Relaxed structures from a DFT study of O on P's site at the P core of the 90° Shockley partial in InP (F-43m)

They can include metastable forms and reference structures, such as a clean host or a free molecule. Learned potentials proposed many of the starting structures, and made any amorphous part.

The defect in the dipole's cell (In288OP287, net moment 1 μB), relaxed in r2SCAN:
576
Lattice="20.4103 -20.5032 0.021 22.9027 20.5032 -0.0398 0 0 16.707" pbc="T T T"
P 25.873 -10.649 0.005
In 21.087 -9.827 0.005
In 28.274 -9.807 0.008
P 21.143 -7.267 0.012
P 28.303 -7.259 0.027
In 8.956 -6.392 0.009
In 23.554 -6.397 0.013
P 8.86 -3.83 0.013
P 23.704 -3.84 0.018
In 18.938 -2.992 0.008
In 26.114 -2.956 0.011
P 19.357 -0.455 -0.001
P 3.567 -0.44 0.024
P 26.561 -0.423 -0.005
In 21.771 0.436 -0.007
P 22.067 2.985 0.007
P 29.331 2.962 0.012
P 15.004 3.108 -0.002
In 17.383 3.903 0.011
In 24.488 3.858 0.011
P 31.882 6.278 0.008
P 17.441 6.445 0.012
P 24.598 6.416 0.004
In 12.657 7.273 -0.013
In 19.836 7.282 0.004
In 27.019 7.262 0.008
P 12.643 9.811 -0.009
P 19.843 9.832 0
P 27.053 9.824 -0.009
In 15.033 10.663 0.019
In 22.239 10.693 -0.012
In 29.477 10.665 -0.005
P 14.985 13.214 0.045
P 29.444 13.233 -0.027
In 17.379 14.039 -0.026
In 30.702 -6.428 0.051
P 30.792 -3.881 0.077
In 8.173 0.437 0.069
In 31.83 3.666 0.055
In 14.555 0.595 0.21
In 33.171 -3.041 0.296
P 33.857 -0.582 0.81
In 12.066 0.601 1.482
P 35.918 -0.64 1.7
P 12.762 -3.733 1.935
P 17.61 -17.515 2.049
In 12.676 -6.318 2.027
In 40.813 0.435 1.964
P 11.426 3.041 2.027
In 35.507 3.696 2.046
In 6.739 3.909 2.044
In 9.057 7.296 2.046
P 20.832 16.646 2.016
In 23.218 17.512 2.02
P 22.829 20.058 1.995
In 20.02 -16.656 2.068
P 19.905 -14.102 2.079
P 27.077 -14.053 2.072
In 15.017 -13.283 2.082
In 22.31 -13.244 2.086
P 15.034 -10.699 2.084
P 22.282 -10.688 2.091
P 29.444 -10.672 2.092
In 31.857 -9.896 2.104
In 10.216 -9.79 2.1
In 17.46 -9.833 2.092
In 24.681 -9.82 2.098
P 31.847 -7.367 2.114
P 17.519 -7.264 2.101
P 24.719 -7.267 2.104
P 10.236 -7.197 2.094
In 19.947 -6.409 2.101
In 27.118 -6.414 2.109
P 27.217 -3.862 2.11
P 5.226 -3.827 2.091
P 20.101 -3.848 2.112
In 36.5 -3.131 2.067
In 22.53 -2.972 2.103
In 29.611 -3.027 2.133
In 7.646 -2.93 2.136
In 15.292 -2.935 2.066
P 29.974 -0.488 2.091
P 15.911 -0.445 2.127
P 22.912 -0.428 2.101
In 4.771 0.431 2.119
In 18.288 0.422 2.123
In 25.345 0.452 2.065
P 4.384 2.976 2.062
P 18.508 2.979 2.098
P 25.689 2.997 2.101
In 20.903 3.849 2.104
In 28.145 3.831 2.114
In 13.788 3.951 2.061
P 35.498 6.3 2.05
P 21.006 6.406 2.095
P 28.235 6.397 2.096
P 13.838 6.483 2.092
In 30.685 7.196 2.101
In 16.245 7.275 2.095
In 23.408 7.275 2.095
P 16.239 9.819 2.099
P 23.438 9.836 2.08
P 30.711 9.789 2.077
In 18.634 10.665 2.086
In 25.848 10.693 2.078
P 18.581 13.215 2.068
P 25.813 13.255 2.059
In 20.965 14.09 2.054
In 28.231 14.112 2.065
In 34.229 -6.543 2.208
P 33.008 2.843 2.22
P 7.223 -0.389 2.256
P 34.17 -4.019 2.382
In 32.326 0.353 2.611
P 12.331 -0.429 3.858
In 37.077 0.412 3.904
P 39.571 -0.439 4.008
In 11.645 -2.896 4.09
In 1.113 0.429 4.114
In 28.817 0.425 4.134
P 14.922 2.974 4.131
P 36.843 2.958 4.105
P 7.87 3.106 4.142
In 39.278 3.827 4.096
In 10.259 3.947 4.123
P 10.252 6.485 4.13
In 34.307 7.221 4.145
P 22.172 13.233 4.142
P 29.514 13.295 4.145
In 24.573 14.089 4.141
P 24.436 16.645 4.113
In 19.64 17.526 4.097
P 21.216 -17.523 4.158
In 23.612 -16.66 4.173
P 16.272 -14.113 4.163
P 23.5 -14.108 4.176
In 18.691 -13.254 4.169
In 25.891 -13.245 4.178
P 11.422 -10.692 4.183
P 18.676 -10.692 4.175
P 25.85 -10.697 4.185
In 28.246 -9.864 4.184
In 13.834 -9.78 4.165
In 21.089 -9.834 4.181
P 21.14 -7.275 4.187
P 28.247 -7.327 4.196
P 13.865 -7.192 4.151
In 30.661 -6.591 4.203
In 16.316 -6.373 4.187
In 23.546 -6.403 4.191
In 9.032 -6.256 4.183
P 30.631 -4.073 4.196
P 37.712 -3.909 4.157
P 16.436 -3.807 4.201
P 23.684 -3.848 4.196
P 9.068 -3.643 4.191
In 3.935 -2.998 4.164
In 18.907 -2.971 4.198
In 26.089 -2.981 4.196
P 3.521 -0.455 4.15
P 26.425 -0.435 4.195
In 14.727 0.402 4.207
In 21.782 0.435 4.224
P 29.345 2.949 4.217
P 22.081 2.986 4.193
In 17.314 3.833 4.175
In 24.499 3.859 4.191
P 31.879 6.335 4.227
P 17.405 6.391 4.183
P 24.614 6.422 4.182
In 19.804 7.247 4.18
In 12.651 7.292 4.182
In 27.036 7.28 4.181
P 12.641 9.827 4.188
P 19.826 9.802 4.169
P 27.079 9.85 4.164
In 15.054 10.605 4.207
In 22.221 10.675 4.165
In 29.51 10.706 4.16
P 15.036 13.137 4.243
In 17.397 14.042 4.166
P 19.352 -0.437 4.263
In 31.846 3.752 4.303
In 32.926 -3.134 4.45
In 8.35 0.589 4.377
P 32.247 -0.654 5.112
In 10.841 0.591 5.633
P 30.2 -0.626 6.023
P 36.168 -0.506 6.066
In 40.819 0.431 6.103
P 17.595 -17.521 6.232
In 20.011 -16.665 6.249
P 5.199 -3.855 6.244
In 36.521 -3.053 6.228
P 4.372 2.98 6.246
P 11.43 3.036 6.179
In 35.644 3.833 6.243
In 13.819 3.864 6.231
P 35.559 6.396 6.234
In 9.059 7.288 6.227
P 18.599 13.191 6.242
P 25.799 13.241 6.23
In 20.974 14.09 6.229
In 28.216 14.092 6.223
P 20.843 16.649 6.188
In 23.226 17.519 6.2
P 22.851 20.069 6.166
P 19.9 -14.107 6.262
P 27.077 -14.063 6.279
In 22.307 -13.25 6.268
In 15.071 -13.23 6.254
P 15.055 -10.66 6.251
P 22.278 -10.693 6.273
P 29.447 -10.673 6.274
In 31.853 -9.871 6.301
In 10.219 -9.784 6.271
In 17.481 -9.818 6.264
In 24.676 -9.827 6.273
P 17.534 -7.257 6.263
P 24.711 -7.274 6.282
P 31.846 -7.335 6.315
P 10.235 -7.193 6.269
In 34.246 -6.55 6.343
In 19.959 -6.405 6.276
In 27.113 -6.441 6.287
In 12.674 -6.311 6.262
P 27.197 -3.89 6.293
P 20.111 -3.848 6.279
P 12.746 -3.723 6.272
In 29.593 -3.118 6.271
In 22.538 -2.976 6.291
In 7.608 -2.932 6.25
In 15.255 -2.92 6.312
P 6.974 -0.443 6.295
P 22.952 -0.436 6.311
In 4.605 0.422 6.273
In 18.128 0.431 6.341
In 25.367 0.459 6.319
P 18.479 2.977 6.272
P 25.688 3.004 6.29
In 20.888 3.838 6.275
In 28.133 3.849 6.281
In 6.741 3.893 6.251
P 13.831 6.418 6.254
P 20.996 6.399 6.27
P 28.232 6.41 6.277
In 16.231 7.242 6.276
In 30.671 7.24 6.299
In 23.401 7.266 6.266
P 16.243 9.787 6.295
P 23.43 9.827 6.254
P 30.705 9.82 6.261
In 18.636 10.642 6.259
In 25.842 10.679 6.25
P 34.214 -4.014 6.419
P 15.66 -0.381 6.434
P 33.227 2.931 6.397
In 33.887 0.457 6.718
P 10.56 -0.443 8.006
In 37.388 0.403 8.11
P 39.77 -0.457 8.244
P 21.213 -17.523 8.343
P 16.282 -14.096 8.347
In 13.844 -9.808 8.348
P 13.897 -7.232 8.331
P 37.724 -3.944 8.293
In 3.959 -2.989 8.34
In 11.27 -2.911 8.256
P 26.682 -0.431 8.323
In 1.091 0.425 8.339
In 29.18 0.425 8.306
P 36.881 2.929 8.314
P 7.932 2.983 8.311
P 29.401 2.97 8.344
P 14.998 3.106 8.344
In 39.289 3.846 8.301
In 10.284 3.917 8.264
P 10.25 6.458 8.309
In 34.309 7.231 8.332
In 12.652 7.27 8.337
P 27.051 9.822 8.345
In 22.234 10.694 8.342
In 29.472 10.673 8.346
P 29.44 13.239 8.323
P 22.181 13.251 8.326
In 17.402 14.015 8.327
In 24.584 14.102 8.319
P 24.451 16.659 8.297
In 19.659 17.491 8.286
In 23.608 -16.656 8.352
P 23.509 -14.098 8.358
In 18.699 -13.241 8.354
In 25.892 -13.2 8.355
P 11.421 -10.684 8.363
P 18.679 -10.678 8.357
P 25.876 -10.652 8.363
In 21.094 -9.821 8.363
In 28.277 -9.805 8.36
P 21.147 -7.261 8.369
P 28.31 -7.254 8.375
In 8.952 -6.383 8.357
In 16.341 -6.4 8.359
In 23.558 -6.393 8.375
In 30.711 -6.417 8.393
P 30.793 -3.855 8.39
P 8.854 -3.823 8.352
P 16.492 -3.843 8.361
P 23.712 -3.833 8.38
In 18.944 -2.986 8.379
In 26.125 -2.956 8.385
P 3.523 -0.449 8.399
P 19.363 -0.449 8.39
In 8.177 0.41 8.352
In 21.788 0.434 8.393
P 22.066 2.986 8.371
In 17.377 3.904 8.364
In 24.486 3.857 8.374
P 31.892 6.324 8.382
P 17.437 6.445 8.369
P 24.595 6.415 8.362
In 19.831 7.283 8.358
In 27.018 7.258 8.365
P 12.642 9.809 8.36
P 19.839 9.832 8.356
In 15.046 10.622 8.382
P 15.017 13.164 8.42
In 31.891 3.732 8.464
In 33.219 -3.124 8.563
In 14.551 0.595 8.56
P 34.016 -0.667 9.084
In 12.034 0.626 9.768
P 36.044 -0.651 10.017
P 12.746 -3.712 10.291
P 17.619 -17.512 10.424
In 20.027 -16.651 10.435
P 19.911 -14.096 10.441
P 27.088 -14.059 10.431
In 15.027 -13.28 10.438
In 22.315 -13.236 10.444
P 15.04 -10.696 10.44
P 22.292 -10.679 10.448
P 29.449 -10.659 10.448
In 17.466 -9.829 10.448
P 10.235 -7.192 10.443
In 12.673 -6.302 10.386
P 5.219 -3.828 10.442
In 36.564 -3.154 10.395
In 15.28 -2.943 10.425
In 25.487 0.432 10.447
In 40.824 0.44 10.383
P 4.397 2.981 10.417
P 25.71 2.989 10.448
P 11.427 3.06 10.352
In 35.541 3.691 10.412
In 6.759 3.897 10.369
In 13.79 3.963 10.399
P 35.51 6.296 10.405
P 28.243 6.379 10.442
P 13.839 6.491 10.443
In 9.065 7.305 10.391
In 23.402 7.278 10.449
P 23.434 9.838 10.434
P 30.706 9.812 10.432
In 18.636 10.666 10.446
In 25.845 10.692 10.431
P 18.584 13.216 10.437
P 25.809 13.255 10.413
In 20.969 14.088 10.417
In 28.226 14.111 10.415
P 20.837 16.643 10.392
In 23.222 17.511 10.387
P 22.833 20.057 10.39
In 31.854 -9.858 10.462
In 10.218 -9.784 10.456
In 24.692 -9.809 10.454
P 17.529 -7.26 10.459
P 24.738 -7.255 10.459
P 31.842 -7.319 10.48
In 19.959 -6.403 10.461
In 27.138 -6.397 10.463
P 20.126 -3.842 10.473
P 27.259 -3.843 10.47
In 22.561 -2.963 10.475
In 29.658 -3.008 10.488
In 7.643 -2.949 10.476
P 30.13 -0.481 10.491
P 15.86 -0.444 10.507
P 23.01 -0.425 10.465
In 4.758 0.433 10.461
In 18.251 0.425 10.496
P 18.494 2.98 10.455
In 28.164 3.804 10.459
In 20.893 3.853 10.46
P 20.999 6.409 10.45
In 30.675 7.228 10.461
In 16.247 7.276 10.457
P 16.242 9.818 10.476
In 34.242 -6.551 10.554
P 7.226 -0.401 10.565
P 33.053 2.813 10.6
P 34.226 -4.02 10.672
In 32.538 0.273 10.897
P 12.18 -0.395 12.209
In 36.995 0.362 12.345
In 11.612 -2.903 12.446
P 39.521 -0.445 12.392
In 10.302 3.971 12.448
P 21.234 -17.516 12.52
In 23.628 -16.645 12.526
P 16.266 -14.123 12.521
P 23.515 -14.092 12.532
In 18.685 -13.255 12.527
In 25.907 -13.222 12.529
P 11.423 -10.699 12.536
P 18.679 -10.693 12.531
P 25.879 -10.668 12.539
In 13.833 -9.783 12.519
In 21.094 -9.828 12.537
In 28.274 -9.808 12.539
P 21.16 -7.268 12.542
P 13.865 -7.193 12.501
In 16.318 -6.376 12.541
In 23.569 -6.389 12.549
In 9.029 -6.276 12.535
P 37.697 -3.9 12.537
P 9.056 -3.663 12.536
In 3.941 -3 12.522
In 18.911 -2.973 12.548
P 3.545 -0.452 12.517
In 1.127 0.435 12.495
P 36.84 2.922 12.475
P 14.902 2.984 12.483
P 22.082 2.985 12.538
P 7.912 3.127 12.498
In 17.306 3.834 12.533
In 39.267 3.816 12.465
In 24.504 3.854 12.536
P 17.402 6.391 12.544
P 24.613 6.417 12.528
P 10.26 6.502 12.483
In 19.801 7.25 12.537
In 34.311 7.212 12.501
In 12.659 7.313 12.53
In 27.036 7.271 12.524
P 12.641 9.847 12.539
P 19.826 9.805 12.53
P 27.078 9.843 12.513
In 22.222 10.677 12.523
In 29.503 10.709 12.518
P 22.174 13.235 12.506
P 29.506 13.296 12.499
In 17.389 14.053 12.529
In 24.575 14.09 12.499
P 24.44 16.648 12.479
In 19.629 17.528 12.468
P 28.299 -7.26 12.552
In 30.699 -6.435 12.569
P 30.746 -3.89 12.582
P 16.439 -3.811 12.552
P 23.742 -3.833 12.556
In 26.16 -2.957 12.58
O 33.089 -0.774 12.649
P 19.358 -0.438 12.606
P 26.619 -0.424 12.577
In 14.642 0.423 12.562
In 21.798 0.432 12.554
P 29.355 2.961 12.574
In 31.825 3.775 12.638
P 31.879 6.349 12.564
In 15.049 10.638 12.573
P 15.018 13.175 12.621
In 33.072 -2.91 12.664
In 29.093 0.4 12.665
In 8.262 0.618 12.672
In 10.966 0.628 14.169
P 35.894 -0.517 14.445
In 40.78 0.422 14.481
P 22.83 20.071 14.528
P 17.597 -17.523 14.593
In 20.011 -16.662 14.604
P 19.902 -14.104 14.615
P 27.089 -14.054 14.628
In 15.03 -13.272 14.607
In 22.309 -13.24 14.62
P 15.039 -10.693 14.6
P 22.291 -10.681 14.625
P 29.453 -10.657 14.626
In 10.219 -9.793 14.624
In 17.466 -9.836 14.616
In 24.691 -9.802 14.623
In 31.854 -9.84 14.647
P 17.531 -7.272 14.614
P 10.234 -7.2 14.623
P 24.748 -7.246 14.636
In 19.958 -6.412 14.625
In 27.153 -6.381 14.645
In 12.672 -6.318 14.612
P 20.117 -3.856 14.623
P 5.212 -3.849 14.602
P 12.741 -3.724 14.614
In 7.632 -2.967 14.608
In 22.545 -2.979 14.631
In 36.474 -3.017 14.595
P 22.963 -0.44 14.634
In 33.282 0.164 14.604
In 4.661 0.44 14.611
In 25.383 0.449 14.627
P 4.396 2.991 14.595
P 18.476 2.974 14.622
P 25.685 3 14.632
P 11.421 3.091 14.551
In 35.55 3.722 14.583
In 20.888 3.837 14.62
In 6.762 3.905 14.622
In 13.841 3.881 14.597
In 28.126 3.854 14.638
P 35.519 6.315 14.585
P 13.83 6.431 14.605
P 20.998 6.398 14.621
P 28.228 6.415 14.624
In 30.67 7.234 14.648
In 9.068 7.303 14.584
In 16.231 7.257 14.634
In 23.404 7.264 14.615
P 23.434 9.826 14.607
P 30.704 9.815 14.612
In 18.635 10.653 14.617
In 25.847 10.678 14.601
P 18.591 13.202 14.606
P 25.806 13.241 14.584
In 20.968 14.096 14.589
In 28.223 14.093 14.582
P 20.831 16.655 14.558
In 23.217 17.523 14.561
P 31.835 -7.303 14.662
In 34.202 -6.431 14.691
P 27.314 -3.827 14.664
In 15.253 -2.921 14.658
In 29.717 -2.932 14.69
P 30.448 -0.467 14.694
P 7.067 -0.447 14.661
In 18.106 0.429 14.671
P 33.116 2.78 14.665
P 16.24 9.803 14.653
P 34.126 -3.878 14.772
P 15.626 -0.375 14.766
P 10.544 -0.466 16.443
In 37.199 0.381 16.445
In 11.285 -2.949 16.618
P 39.638 -0.451 16.58
In 29.031 0.413 16.628
In 39.254 3.833 16.644
P 24.461 16.662 16.646
In 19.612 17.506 16.64
P 21.222 -17.524 16.688
In 23.613 -16.655 16.704
P 16.265 -14.108 16.698
P 23.51 -14.098 16.705
In 18.684 -13.249 16.703
In 25.89 -13.195 16.704
P 11.413 -10.703 16.714
P 18.672 -10.686 16.708
In 13.836 -9.824 16.695
P 13.894 -7.247 16.676
In 16.336 -6.407 16.704
P 37.673 -3.922 16.665
P 16.487 -3.849 16.703
In 3.969 -2.987 16.699
In 1.121 0.425 16.67
P 36.838 2.924 16.661
P 7.932 2.999 16.689
In 10.284 3.93 16.669
P 10.252 6.467 16.668
In 34.291 7.206 16.674
P 22.186 13.251 16.676
In 24.589 14.103 16.672
